{"formula": "gaseous TaEtCl4", "case": "name: tetrachloro(ethyl)tantalum", "xc": "binary-encounter-Bethe (BEB) theory on G0W0 levels//ωB97X-D3(BJ)", "remark": "not checked against measurements", "total EI cross section (12 eV) [Å²]": 0.345, "total EI cross section (15 eV) [Å²]": 3.22, "total EI cross section (20 eV) [Å²]": 9.25, "total EI cross section (30 eV) [Å²]": 17.2, "total EI cross section (50 eV) [Å²]": 23.2, "total EI cross section (70 eV) [Å²]": 24.2}
{"formula": "amorphous In-Ga-Zn oxide (In:Ga:Zn = 4:2:3)", "case": "O atom (neighbours Zn at 1.87 Å (which has 4 O), In at 2.04 Å (5 O), In at 2.12 Å (5 O)), defect-free, quenched sample 6, 1 eV broadening, energy scale calibrated to ZnO's measured peak", "xc": "r2SCAN with a full core hole", "remark": "such values missed their lab check; a learned potential made the glass", "onset energy of the oxygen K-edge NEXAFS spectrum at the 0.25 Mb level [eV]": 531.35, "absorption-weighted mean photon energy ⟨E⟩ at the O K edge from 528 to 548 eV [eV]": 538.73, "oxygen K-edge absorption peak energy (1st of 4 peaks) [eV]": 533.0, "position of the 2nd of 4 oxygen K-edge absorption peaks [eV]": 535.1, "O K-edge absorption peak energy (3rd of 4 peaks) [eV]": 537.4, "O K-edge XAS peak position (4th of 4 peaks) [eV]": 545.2}
{"formula": "In/Mo(100) (single adatom)", "xc": "RPBE", "remark": "the same calculation in r2SCAN+rVV10 missed its lab check on metal adatoms", "adatom adsorption energy, E_ads = E(slab+atom) − E(slab) − E(atom) [eV]": -3.013}
{"formula": "solid Yb(C2H12B2N)2(thf)2 (C2H12B2N has SMILES [BH3-][N+]([BH3-])(C)C)", "case": "crystal of discrete molecules packed in P21/c, 4 f.u. in the primitive cell", "xc": "rev-vdW-DF2", "remark": "the crystal's bond lengths may be wrong, to judge by measurements", "ρ [g/cm3]": 1.480, "lattice parameter along the unique axis [angstrom]": 20.875}
{"formula": "the reaction Ru(cymene)(chd)* → Ru(cyclo[CH2CHCHCHCHCH])(cymene)* + H* on Ru(10-15) precovered with 5.9 NH per nm²", "case": "1.69 nm² cell, chd: 1,3-cyclohexadiene, cymene: p-cymene", "xc": "RPBE//rev-vdW-DF2", "remark": "the layer rearranges into a higher form than its reference, and a lower one may exist; the search may have missed a lower arrangement of the layer", "E_TS relative to the gas-phase reactant [eV]": 2.16, "transition-state energy relative to that on the clean surface, both referenced to the gas phase [eV]": 4.00}
{"formula": "amorphous In-Ga-Zn oxide (In:Ga:Zn = 1:1:4)", "case": "Ga atom (bonded to 4 O; 3.23 Å from the defect) at an O vacancy with one H 3.8 Å away (charge -1; as H on metal; the missing O was bonded to 1 In, 1 Ga and 2 Zn; the metals nearest to the vacant site are Zn at 1.6 Å, In at 1.6 Å, Zn at 2.1 Å, Zn at 2.4 Å and Ga at 2.9 Å)", "xc": "r2SCAN", "remark": "not checked against measurements; a learned potential made the glass; it may ionize in a larger cell; metals trap two of the electrons, and in HSE06 such forms are almost never as stable as charge +1; without the cell's charged background, about 0.2 eV higher per unit of positive charge; with the core hole its sign may differ", "initial-state ΔBE(Ga 1s) vs. the Ga mean in the defect-free film [eV]": 0.24, "initial-state ΔBE(Ga 1s) vs. the same atom without the defect [eV]": -0.24}
{"formula": "rock salt Al0.67Sc0.33N with Zn on 8.33% of the cation sites and Si on 8.33% of the cation sites", "case": "stress-free, one quasi-random Al24Sc16Si4Zn4N48 cell", "xc": "HSE06 on r2SCAN+rVV10 geometries", "remark": "the same calculation in r2SCAN+rVV10 missed its lab check", "ΔE relative to wurtzite [meV per formula unit]": 195.1}
{"formula": "amorphous In-Ga-Zn-O (In:Ga:Zn = 3:2:1)", "case": "Ga atom (neighbours O at 1.84, 1.87, 1.87 and 1.92 Å; nearest metal In at 3.17 Å; 2.46 Å from the defect) at interstitial H (charge +1; as a hydroxyl; nearest metals Zn at 2.4 Å, Ga at 2.5 Å, Zn at 2.5 Å, In at 2.9 Å and In at 3.1 Å)", "xc": "LAK ΔSCF on r2SCAN geometries", "remark": "not checked against measurements; a learned potential made the glass; without the cell's charged background, about 0.2 eV higher per unit of positive charge", "Ga 2p XPS binding energy shift vs. the mean over Ga atoms in the defect-free film [eV]": 0.07}
{"formula": "S segregant at the Σ11 (113)[1-10] STGB in fcc Ag", "case": "Ag substitutional site, 1.4 Å off the boundary plane, 1 solute/0.70 nm²", "xc": "r2SCAN", "remark": "this method missed its lab check", "energy of the segregated solute minus that of the solute on a substitutional site in bulk Ag [eV]": -0.09}
{"formula": "β-Ga2O3(010) slab with a fluorinated surface holding 11.6 F per nm²", "case": "ligand transfer F* + AlCl(CH3)2 → Cl* + AlF(CH3)2, which hands Cl to a top Ga atom (originally bonded to 3 F and 2 O; already with 1 Cl in place of as many F), 1.37 nm² surface cell", "xc": "RPBE//r2SCAN+rVV10", "remark": "not checked against measurements; other bonds change too; the ligand ends on another atom; the surface is metastable, as it has a lower form", "E(separated products) − E(most strongly bound state found) [eV]": 0.77}
{"formula": "bare (100)-oriented copper surface", "case": "ordered monolayer of the carboxylic acid C13H23F3O2 (R-COOH → RCOO* + ½ H2, R = 12,12,12-trifluorododecyl), Γ = 3.16 molecules nm⁻², 1/cell", "xc": "optB88-vdW on rev-vdW-DF2 geometries", "remark": "not checked against measurements; noisy by about 0.05 eV", "work function of the bare surface [eV]": 4.85}
{"formula": "CaMgSi2O6 in the amorphous state", "case": "reaction Ca-O + H2 → Ca-H + H-O of one molecule with one Ca-O bond, at one 2.24 Å bond picked for a low transition state, with the attacked Ca bonded to 5 O, and the leaving O to 1 Si, 1 Mg and 1 Ca at angles of 99° and 107° to the bond", "xc": "r2SCAN on r2SCAN+rVV10 geometries", "remark": "barely checked against measurements; a learned potential made the glass; other bonds change too; probably about 0.2 eV too low, to judge by coupled cluster on molecules; the search is unsure in glasses with a metal; the attacked bond doesn't fully break", "transition-state energy relative to the gas-phase molecule and pristine glass [eV]": 1.26, "E_a (from the molecule's lowest state next to the bond) [eV]": 1.13}